{"compound": "CoNi2Se4", "space_group": "C2/m", "method": "r2SCAN + SOC", "m_orb(Ni) for M ∥ [0.13 1 0.33] [Bohr magnetons]": 0.048, "m_orb(Co) for M ∥ [0.13 1 0.33] [Bohr magnetons]": 0.062, "m_orb(Ni) for M ∥ [0.18 −0.70 1] [Bohr magnetons]": 0.051, "m_orb(Co) for M ∥ [0.18 −0.70 1] [Bohr magnetons]": 0.061}
{"compound": "CuCrSrAs2", "space_group": "I-4m2", "method": "r2SCAN + SOC", "orbital magnetic moment of chromium with spins along c [Bohr magnetons]": -0.017, "orbital magnetic moment of arsenic with spins along c [Bohr magnetons]": 0.002, "Cr orbital magnetic moment (spin quantization axis along a) [Bohr magnetons]": -0.014, "As orbital magnetic moment (spin quantization axis along a) [Bohr magnetons]": 0.004}